[rev-vdW-DF2] reaction of adsorbed 1-dimethylamino-2-propoxide with CH3CH2OH* to form adsorbed 1-dimethylamino-2-propanol and CH3CH2O* on Cu(111), Hdmap: 1-dimethylamino-2-propanol, dmap: 1-dimethylamino-2-propoxide (remark: not checked against measurements): energy of reaction with all species adsorbed separately = 0.20 eV
[RPBE//rev-vdW-DF2] Al(CH3)Cl2* dissociation to AlCl2* + CH3* on Ni2Al3(10-11)-Al (remark: this method puts whole depositions too far uphill): energy of reaction with all species adsorbed separately = 0.21 eV
[RPBE//rev-vdW-DF2] MoCl5* + SiI3* → MoCl4* + SiClI3* over the Mo/Si-terminated (110) surface of the tetragonal polymorph of MoSi2 (remark: this method puts whole depositions too far uphill): energy of reaction with all species adsorbed separately = 0.05 eV
[r2SCAN+rVV10//rev-vdW-DF2] Al(CH3O)(CH3)2* splitting into Al(CH3O)(CH3)* and CH3* on the (110) facet of D0₂₃-ZrAl3, Al-terminated (remark: this method puts whole depositions too far uphill): energy of reaction with all species adsorbed separately = -0.02 eV
[r2SCAN+rVV10] hydroxylated α-Al2O3(0001) with 15.3 bridging OH per nm², reaction O-H* + O-Y(OH)2* → (O)2Y(OH)* + H2O (condensation; following O-H* + YCp3 → O-Y(C5H5)2* + CpH and then O-Y(C5H5)2* + H2O → O-Y(C5H5)(OH)* + CpH and then O-Y(C5H5)(OH)* + H2O → O-Y(OH)2* + CpH; the grafted Y is bonded to one O and two OH of the surface), cell area 1.37 nm² (remark: not checked against measurements): reaction energy ΔE with the products at infinite separation = 1.63 eV, best-site reaction energy to the separated products = 1.19 eV, reaction energy to the bound products, pre-desorption = 0.61 eV, desorption energy of the gas-phase product = 1.02 eV
[PBE0-D3(BJ) on r2SCAN+rVV10 geometries] La2Hf2O7 (amorphous), reaction La-O + NH3 → La-NH2 + H-O of one molecule with one La-O bond, one representative site: d(La–O) = 2.55 Å, attacked La neighbors 8 O, leaving O neighbors 1 Hf + 3 La, ∠La–O–X = 90°, 102°, 103° from this bond (remark: the same calculation in r2SCAN+rVV10 missed its lab check on reaction energies; a learned potential made the glass; other bonds change too; the search is unsure in glasses with a metal; the energy may include a settling of the glass): product-state energy with the free molecule plus empty glass as the zero of energy (negative = more stable) = 1.30 eV
[PBE0-D3(BJ) on r2SCAN+rVV10 geometries] Zr2Al2O7 (amorphous), reaction Al-O + HCl → Al-Cl + H-O of one molecule with one Al-O bond, at one 1.78 Å bond chosen for a low-energy saddle point, where the Al under attack has 4 O neighbours and the leaving O has 1 Al and 2 Zr, its other bonds lying at 93° and 104° to this one (remark: the same calculation in r2SCAN+rVV10 missed its lab check on reaction energies; a learned potential made the glass; other bonds change too; the search is unsure in glasses with a metal; the molecule falls apart with no barrier; the attacked bond doesn't fully break): product-state energy with the free molecule plus empty glass as the zero of energy (negative = more stable) = -0.27 eV
[r2SCAN+rVV10] Si0.5Ge0.5(100)-(2×1), with one H on each dimer atom, etch step (*Si)SiH3 + *Ge-H → *Si-*Ge + SiH4(g) (SiH4 leaving, with a neighbour's H; once the site has reacted with 2 H2), at the Si that starts bonded to H at 1.48, H at 1.49, H at 1.49 and Si at 2.35 Å, whose 2.35 Å bond breaks, 1.22 nm² cell (remark: not checked against measurements; one random arrangement of the alloy; the atom is taken from another neighbour than the equation's): reaction energy (to the separated products, at the best site found) = 1.46 eV
[r2SCAN+rVV10//rev-vdW-DF2] the reaction SiICH3* → SiCH3* + I* on Si-terminated HfSi(210) (axes b < c < a) (remark: not checked against measurements): energy of reaction with all species adsorbed separately = 0.16 eV
[RPBE//rev-vdW-DF2] the reaction CH3CH2OH* → CH3CH2O* + H* on Ru(0001) precovered with 2.9 PF3 per nm², 1.02 nm² cell (remark: not checked against measurements): energy of reaction with all species adsorbed separately = -0.40 eV
[RPBE//rev-vdW-DF2] step in which adsorbed Al(C2H5)3Cl and adsorbed RuCl3 react to give adsorbed Al(C2H5)2Cl and adsorbed Ru(C2H5)Cl3 on Al/Ru-terminated RuAl(110) (remark: this method puts whole depositions too far uphill; a bond is so stretched that an adsorbate may be little more than its pieces): energy of reaction with all species adsorbed separately = -1.50 eV
[optB88-vdW//rev-vdW-DF2] surface step SiI3N(C(CH3)(NCH3))(CH3)* → SiI2N(C(CH3)(NCH3))(CH3)* + I* on the Ni/Si-terminated NiSi(010) surface (axes b < a < c) (remark: not checked against measurements; a lower, chelated state may have been missed): energy of reaction with all species adsorbed separately = -1.56 eV
[RPBE//rev-vdW-DF2] reaction Al(Me-amd)(C2H5)2* → Al(Me-amd)(C2H5)* + C2H5* on Al/Cu-terminated θ-CuAl2(101), Me-amd: N,N'-dimethylacetamidinate (remark: this method puts whole depositions too far uphill): energy of reaction with all species adsorbed separately = -0.35 eV
[r2SCAN on r2SCAN+rVV10 geometries] amorphous Hf2Si2O5N2, reaction Hf-N + H2 → Hf-H + H-N of one molecule with one Hf-N bond, at one 2.41 Å bond picked as typical, with the attacked Hf bonded to 5 O and 3 N, and the leaving N to 2 Si and 2 Hf at angles of 90°, 97° and 129° to the bond (remark: the same calculation in r2SCAN+rVV10 missed its lab check on reaction energies; a learned potential made the glass; other bonds change too; the search is unsure in glasses with a metal; the attacked bond doesn't fully break; the search may have missed a lower form; the product is barely a minimum): product-state energy with the free molecule plus empty glass as the zero of energy (negative = more stable) = 2.48 eV
[r2SCAN+rVV10//rev-vdW-DF2] cleavage of hydrogen from surface-bound CHNH2, with CHNH and H both staying adsorbed, on NiAl(100) terminated by aluminum (remark: not checked against measurements): energy of reaction with all species adsorbed separately = -0.96 eV
[r2SCAN+rVV10//rev-vdW-DF2] reaction SiH3CH3* → SiH2CH3* + H* on Si-terminated PtSi(011) (axes b < a < c) precovered with 3.8 CH3 per nm², supercell area of 1.58 nm² (remark: not checked against measurements): energy of reaction with all species adsorbed separately = -1.57 eV
[r2SCAN+rVV10//rev-vdW-DF2] the reaction SiH3Cl* → SiH3* + Cl* on Ni-terminated δ-Ni2Si(100) (axes b < a < c) precovered with 2.9 PF3 per nm², 1.05 nm² cell (remark: not checked against measurements; an adsorbed state may be short-lived; it may split as it lands; the layer rearranges into a higher form than its reference, and a lower one may exist): energy of reaction with all species adsorbed separately = -0.52 eV
[RPBE//r2SCAN+rVV10] slab of Si(110) whose top-layer atoms are each capped with one F, etch step (*Si)(*SiF)SiF2 + F(g) → (*SiF)SiF3 + *Si• (F• breaking the Si-Si back bond; once the site has reacted with 1 F2), cell area 1.25 nm² (remark: not checked against measurements): reaction energy ΔEr (product relative to isolated reactants) = -3.88 eV, ΔE_rxn (separated reactants → product, best site found) = -4.78 eV
[HSE06-D3(BJ)//r2SCAN+rVV10] clean GaAs(111)B(2×2) slab, reaction Ga(C2H5)3(g) → Ga(C2H5)2* + C2H5* (dissociative adsorption) at two atoms of one trimer (bare As and bare As), 1.66 nm² supercell (remark: not checked against measurements; other bonds change too): ΔE_rxn from the separated reactants to the product = -0.46 eV
[rev-vdW-DF2] the reaction HCOOH* → CHOH* + O* on Mo(110) precovered with 4.5 N(CH3)2 per nm², 1.12 nm² cell (remark: not checked against measurements; the layer rearranges into a higher form than its reference, and a lower one may exist): energy of reaction with all species adsorbed separately = -1.48 eV
[PBE0-D3(BJ) on r2SCAN+rVV10 geometries] SnO2 (amorphous), reaction Sn-O + CH3OH → Sn-OCH3 + H-O of one molecule with one Sn-O bond, lowest identified by screening such bonds (remark: the same calculation in r2SCAN+rVV10 missed its lab check on reaction energies; a learned potential made the glass; the search is unsure in glasses with a metal): product-state energy with the free molecule plus empty glass as the zero of energy (negative = more stable) = 0.20 eV
[HSE06-D3(BJ)//r2SCAN+rVV10] otherwise hydrogen-covered InN(0001) surface, reaction CH3* + H* → CH4(g) (recombinative desorption) at two neighbouring top atoms (In-CH3 and In-H), 3/4 ML H, 1.30 nm² supercell (remark: not checked against measurements; its electronic state is in doubt): reaction energy ΔE before by-product desorption, products adsorbed = 0.32 eV, desorption energy of the gaseous product = 0.29 eV
[rev-vdW-DF2//r2SCAN+rVV10] unpassivated Pt(111) surface, reaction WCl4* → WCl3* + Cl* (further dissociation; following WCl5 → WCl4* + Cl*; the grafted W is bonded to three Pt of the surface), 1.07 nm² supercell (remark: not checked against measurements; its electronic state is in doubt): net energy change on reaction, ΔE = 0.05 eV
[optB88-vdW//rev-vdW-DF2] surface reaction CCHCHCHC_ads → CHCHC_ads + CHC_ads on Rh(211) with an O precoverage of 5.6 × 10¹⁴ atoms/cm², supercell area of 1.07 nm² (remark: not checked against measurements; the layer rearranges into a higher form than its reference, and a lower one may exist; the search may have missed a lower arrangement of the layer): energy of reaction with all species adsorbed separately = 0.76 eV